Computed values

We ran WC on a neutral Sr monovacancy in SrPb3Te4 (Cmmm, No. 65) (32-site supercell) and found that its net μ_spin per cell is 0.002 μ_B and its highest spin moment of any atom is 0.001 μ_B.

We ran r2SCAN+rVV10 on As substituting for Mg in MgO (Fm-3m) (1 in 27) and found that its net μ_spin per cell is 1 μ_B and its highest spin moment of any atom is 0.363 μ_B.

When substitutional Sn on the Fe site in B20 iron monosilicide (x_Sn = 3.12%) is calculated with AK13, the net μ_spin per cell is 26.01 μ_B and the highest spin moment of any atom is 1.283 μ_B.

We ran r2SCAN meta-GGA on Mn substituting for Ru in B20 RuGe (P213) (1 in 16) (remark: doubtful) and found that its net μ_spin per cell is 5 μ_B.